First-principles data

We ran r2SCAN+rVV10 on a parallel bilayer of MoS2 with its upper layer shifted 5/12 of the cell's long diagonal from AbA AbA stacking (at -4% biaxial strain, sites lettered from the bottom, anions in capitals, AbA BcB is at 1/3) (remark: not checked against measurements) and found that its stacking energy relative to AbA BcB is 6.88 meV per unit cell, its van der Waals gap (distance between facing atomic planes) is 3.223 Å and its electrostatic potential of the top vacuum region relative to the bottom one is -26.6 mV.
We ran HSE06-D3(BJ) on r2SCAN+rVV10 geometries on a bilayer of MoSSe (S-Mo-Se from the bottom) on MoSSe (Se-Mo-S from the bottom) in AbA AbA stacking (sites lettered from the bottom, anions in capitals) (remark: not checked against measurements; sensitive to the layer spacing, which this method didn't relax) and found that its stacking energy relative to AbA BcB is 127.06 meV per unit cell.
When a parallel bilayer of WS2 midway between AbA BcB and AbA CaC stacking (at +4% biaxial strain, sites lettered from the bottom, anions in capitals) is calculated with r2SCAN+rVV10 (remark: not checked against measurements), the stacking energy relative to AbA BcB is 16.09 meV per unit cell and the van der Waals gap (distance between facing atomic planes) is 3.195 Å.
We ran DFT (LDA) on a bilayer of WSSe (S-W-Se from the bottom) on MoSSe (Se-Mo-S from the bottom) in AbA CaC stacking (sites lettered from the bottom, anions in capitals, strained to a common lattice) (remark: not checked against measurements) and found that its stacking energy relative to AbA BcB is -1.98 meV per unit cell, its van der Waals gap (distance between facing atomic planes) is 2.862 Å, its electrostatic potential of the top vacuum region relative to the bottom one is 124.9 mV, its interlayer C-mode frequency (rigid-layer approximation) is 21.2 cm^-1 and its layer-breathing mode (LBM) frequency for rigid layers is 32.0 cm^-1.
When a bilayer of WSSe (S-W-Se from the bottom) on MoSe2 in AbA AbA stacking (sites lettered from the bottom, anions in capitals, strained to a common lattice) is calculated with optB86b-vdW (remark: not checked against measurements; sensitive to the choice of valence shells), the stacking energy relative to AbA BcB is 75.41 meV per unit cell and the van der Waals gap (distance between facing atomic planes) is 3.715 Å.